Calculated properties

Within r2SCAN+D3(BJ)+SOC, La$_2$AgAuSi$_2$ (#12) (remark: doubtful: it includes the strain energy of another functional's geometry) is found to have an energy of mixing ΔE$_{mix}$ (reference states: LaAuSi and LaAgSi, both in space group P63/mmc) of 4.042 meV/atom.

Within PBEsol, La4Ag3AuSi4 (Imm2) (remark: doubtful: the cell and its end members may not have kept one structure) is found to have an energy of mixing ΔE$_{mix}$ (reference states: LaAuSi and LaAgSi, both in space group P63/mmc) of 1.746 meV/atom.

Within PET-OMAD-S (machine-learned potential), La$_4$AgAu$_3$Si$_4$ (#44) (remark: doubtful: the cell and its end members may not have kept one structure) is found to have an energy of mixing ΔE$_{mix}$ (reference states: LaAuSi and LaAgSi, both in space group P63/mmc) of 2.804 meV/atom.